Calculations on triclinic In2AsPSe6Te2 (P1, No. 1) with vdW-DF-cx (remark: doubtful: it includes the strain energy of another functional's geometry) yield an energy of formation of -0.11 eV/atom.
Calculations on orthorhombic PtSi ((100)-plane biaxial strain: +1.5%) with PBEsol yield a density of states within about 0.2 eV of the Fermi level of 0.243 states/eV per atom, an energy relative to the unstrained cell of 6.578 meV/atom and a mean in-plane stress, positive in tension of 4.499 GPa.